According to HSE06 + one-dimensional multiphonon theory, the Cr_{Sn} defect in rutile SnO2 (total magnetic moment 1 μB for q = +1 and 2 μB for q = 0) (remark: the spin is unsure; other routes probably dominate; such values missed their lab check badly, and real capture can be far faster) has a hole-capture cross section of the 0 charge state at 450 K, direct multiphonon process of 1.2e-18 cm², a hole capture coefficient Cp at 300 K by direct multiphonon capture, initial charge state 0 of 1.3e-11 cm³/s and a thermal activation energy of σp near 300 K, hole capture by the defect in charge state 0 of -0.01 eV.
At the HSE06-D3(BJ)//r2SCAN+rVV10 level, the ligand transfer F* + AlCl(CH3)2 → CH3* + AlFCl(CH3), which hands CH3 to a top In atom (originally bonded to 3 O and 3 F; already with 2 CH3 in place of as many F; already 2.7 Å from its original site) on fluorinated (111) surface of cubic bixbyite In2O3, 3.4 F atoms/nm² (lateral cell area of 1.78 nm²) (remark: not checked against measurements; other bonds change too) shows a ΔE_rxn (separated reactants → separated products) of -0.17 eV, a reaction energy from the separated reactants to the adsorbed products, before desorption of -2.40 eV and a desorption energy of the volatile product of 2.24 eV.
At the PBEsol on HSE06 geometries level, the Pt_{Hf} defect in ordered Hf0.5Zr0.5O2 (Pc) (polar o-phase, (001) planes stacked Hf/Zr/Hf/Zr, q = -3, spin state S = 1/2, local symmetry ~C1) (remark: this charge is never the stable one) shows a N↑ − N↓ summed over all Hf atoms of 0.01 electrons, a N↑ − N↓ summed over all O atoms of 0.36 electrons, a N↑ − N↓ summed over all Pt atoms of 0.59 electrons and a N↑ − N↓ summed over all Zr atoms of 0.04 electrons.
According to r2SCAN on r2SCAN+rVV10 geometries, a Cl atom (in ClMoO2; bonded to Mo) of reacted MoO2Cl2 (split into ClMoO2 (on O and Zr) and Cl (on Zr)) on bare monoclinic ZrO2(001) (coverage 0.93 per nm²) (remark: the surface is metastable, as it has a lower form; other products may be lower) has a ground-state q_Bader(Cl) of -0.42 e, a Bader charge of Cl with the core hole (hole charge included) of 0.16 e and a Bader electron gain ΔN of the adsorbate in response to core ionization (overestimates the transferred charge) of 0.34.
According to DFT (r2SCAN), the F_{O}–Hf_{Al} center in corundum (Al2O3) (charge 0, atom: F with 2 Al at 1.82 to 1.86 Å, 1 Hf at 2.17 Å and 1 O at 2.31 Å, part of the defect) has a F Bader charge q (ground state) of -0.92 e.
At the HSE06-D3(BJ)//r2SCAN+rVV10 with a ωB97M-V cluster correction level, the reaction N-Zr(C5H5)(NH2)2* + NH3 → N-Zr(NH2)3* + CpH (co-reactant's ligand exchange; following N-H* + ZrCp(NMe2)3 → N-Zr(C5H5)(NMe2)2* + HNMe2 and then N-Zr(C5H5)(NMe2)2* + NH3 → N-Zr(C5H5)(NH2)(NMe2)* + HNMe2 and then N-Zr(C5H5)(NH2)(NMe2)* + NH3 → N-Zr(C5H5)(NH2)2* + HNMe2; the grafted Zr is bonded to one NH of the surface) on β-phase Si3N4(0001) at coverages of 6.0 NH2 nm⁻² and 6.0 NH nm⁻² (periodic cell with a 1.50 nm² cross section) (remark: not checked against measurements) shows an energy of adsorption of the unreacted species (exothermic taken as negative) of -0.74 eV, a ΔE_rxn (separated reactants → separated products) of 1.20 eV, a reaction energy from isolated reactants to adsorbed products (before desorption) of 0.88 eV and an E_des of the gas-phase product of 0.33 eV.
At the PBEsol ΔSCF on HSE06 geometries level, an added N atom (bonded to 3 Al at 1.80 to 1.82 Å; 1.8 Å into the amorphous Al2O3 from the interface) at an O vacancy with added N (charge -1; 1.8 Å into the amorphous Al2O3 from the interface) in a stack of amorphous Al2O3 film on amorphous InGaZnO4 (remark: atoms' shifts narrowly missed their lab check; one small model of the interface) shows a core-level N 1s binding energy (on a scale that puts the mean O 1s line of the amorphous Al2O3 at 531 eV, calibrated to one measured line of each element) of 395.62 eV.
At the harmonic transition-state theory on r2SCAN+rVV10//rev-vdW-DF2 level, the reaction Ir(EtCp)(cod)* → Ir(cod)* + (EtCp)* on Ir(211) (cod: 1,5-cyclooctadiene) (remark: the same calculation in rev-vdW-DF2 missed its lab check on barriers; an adsorbate's ring lies on the surface, and has nearly left its metal) shows a log10 of the forward rate coefficient in s⁻¹ at 200 °C of 7.7, a log10 of the forward rate coefficient in s⁻¹ at 300 °C of 8.8 and a log10 of the forward rate coefficient in s⁻¹ at 400 °C of 9.5.
At the rev-vdW-DF2//r2SCAN+rVV10 level, the reaction O-WCl4* + Si2H6 → O-WHCl3* + SiH2(SiH3)Cl (ligand swap with a co-reactant; following O-H* + WCl5 → O-WCl4* + HCl; the grafted W is bonded to one O and one OH of the surface) on α-cristobalite SiO2(101) with 4.9 single silanols per nm² (1.63 nm² cell) (remark: not checked against measurements; the reference surface relaxed to a lower form) shows a precursor-state adsorption energy before reaction (negative = bound) of -0.33 eV, a ΔE_rxn from the separated reactants to the separated products of 0.40 eV, a reaction energy at the most stable site found, from separated reactants to separated products of 0.36 eV, a reaction energy from separated reactants to adsorbed products, before desorption of -0.10 eV and a desorption energy of the gas-phase product of 0.50 eV.
At the rev-vdW-DF2//r2SCAN+rVV10 level, the etch step (*Ge)(*GeH)2GeF + HF(g) + NH3(g) → (*GeH)2GeF2 + *GeH + NH3(g) (HF breaking the Ge-Ge back bond, with NH3 as the proton's relay) on (110) surface of germanium with every outermost atom terminated by a single hydrogen atom (periodic slab with a lateral area of 1.36 nm²) (remark: r2SCAN+rVV10 missed its lab check on barriers; a higher saddle may lie on the way; a lower path may exist; the saddle covers only a later part of the step) shows an intrinsic activation barrier (referenced to the adsorbed reactants) of 1.58 eV and a barrier height relative to the separated reactants of 0.54 eV.
At the ωB97X-D3(BJ) level, the entrance-channel complex of the gas-phase VOCl3 + AlH(CH3)2 → VH(O)Cl2 + Al(CH3)2Cl exchange reaction (calculated as a singlet) shows an Al–Cl separation for the bond created by the reaction of 3.57 angstrom and a Mayer bond order of the new Al–Cl bond made by the reaction of 0.00.
At the ωB97M-V//ωB97X-D3(BJ) level, the oxidative addition IrH(PF3)3(g) + SiH2Cl2(g) → IrH(SiH2Cl)Cl(PF3)3(g) shows an Eckart κ(T) for the highest transition state at T = 100 °C of 1, an Eckart κ(T) for the highest transition state at T = 200 °C of 1, an Eckart κ(T) for the highest transition state at T = 300 °C of 1 and an Eckart κ(T) for the highest transition state at T = 400 °C of 1.
According to r2SCAN-D4//ωB97X-D3(BJ), the gas-phase abstraction Ni(Me-amd)2 + H → Ni(CH3NC(CH3)NCH2)(Me-amd) + H2 (Me-amd: N,N'-dimethylacetamidinate) (remark: the same calculation in ωB97M-V missed its lab check on activation energies; spin-contaminated) has an enthalpic barrier at 298 K from infinitely separated reactants along the doublet reaction path of -58.1 kJ/mol.
At the optB88-vdW//rev-vdW-DF2 level, the reaction Co(acac)3* → Co(acac)2* + acac* on Co/Si-terminated CoSi(100) precovered with 5.1 Cl per nm² (1.56 nm² cell, acac: acetylacetonate) (remark: the same calculation in rev-vdW-DF2 missed its lab check on clean surfaces' barriers; only an estimate, as no saddle converged) shows a forward activation barrier from the adsorbed reactant of 1.22 eV and an apparent activation energy relative to the gas-phase reactant of 0.27 eV.
At the hybrid DFT (HSE06) level, Al2O3/Si(001) interface with a nearby oxygen vacancy (0.5 Å into the amorphous Al2O3 from interface 2, the lower (001) face of Si against Al2O3, total charge +1, reaction: H in the O vacancy → the vacancy + H on a nearby anion) (remark: one path at one site in one model; not checked against measurements) shows an Ea,fwd of 1.50 eV.
According to DFT-PBEsol, tetragonal HfO2:Al,Nb (P42/nmc, 6.25% Al and 6.25% Nb relative to all cations) (film constrained in plane to the (001) net of the polar phase, biaxially strained by -2%, own lowest-energy orientation, alloy modeled by one Hf28Al2Nb2O64 SQS) (remark: the same calculation in r2SCAN+rVV10 missed its lab check; the tetragonal cell is distorted, and is tetragonal only on average) has a ΔE relative to the polar Pca2_1 film of 23.7 meV per formula unit.